Compound & Symmetry & System & Theory & Remark & Result & experiment \\
\hline
monoclinic CdTe3Zn2 & Cm & Cm configuration, 50% heteroatomic pairs & HSE06@PBE & - & computed smallest direct gap 1.644 eV & - \\
HfVO4 & Pmc21 & -0.5% uniaxial strain along [001] & MACE-MPA-0 (machine-learned potential) & - & energy relative to the unstrained cell 0.083 meV/atom; uniaxial stress, positive in tension -0.282 GPa & - \\
tetragonal Fe3Mn & P4/mmm & +1% isotropic strain within the (110) plane & RPBE & - & density of states within about 0.2 eV of the Fermi level 1.116 states/eV per atom; mean Fermi velocity 2.644 10⁵ m/s; spin polarisation near the Fermi level 50.51 %; largest spin moment on one atom 2.209 μB; energy relative to the unstrained cell 1.252 meV/atom; mean in-plane stress, positive in tension 2.128 GPa & - \\
rhombohedral C6PbSi3 & R3m & - & DFT-LDA & - & computed band gap 0.00 eV & - \\
Sb2Se3 & Pnma & -4.5% uniaxial strain along [001] & PET-OMat-S+D3(BJ) (machine-learned potential) & - & energy relative to the unstrained cell 7.761 meV/atom; uniaxial stress, positive in tension -2.076 GPa & - \\
cubic BaK3 & Fm-3m & - & GGA-PBE & without LO-TO splitting & highest zone-center phonon 81 cm⁻¹ & - \\
HgCaSTe & P4/mmm & at 1.5 GPa & GGA-PBE & - & lattice constant a 4.082 Å; lattice constant c 6.383 Å; density 6.250 g/cm³; mean distance to the nearest neighbour 2.887 Å; mean distance from the Ca site to its 6 nearest neighbours 2.988 Å & - \\
cubic Mn2O7Ta2 & Fd-3m & - & PW91+U & not the ground state & volume 12.7 Å³ per atom & - \\
SSb2Te2 & - & sheet & GGA-PBE & - & electron affinity 4.42 eV & - \\
rhombohedral AlLaO3 & - & - & r²SCAN & - & computed smallest direct gap 4.605 eV & band gap = 5.6 eV (perovskite) \\
BiI6Sb & - & sheet & r²SCAN & - & computed smallest direct gap 2.704 eV & - \\
fluorite O2Ti & - & - & Buckingham (force field) & - & energy relative to the anatase structure 92.60 meV/atom & - \\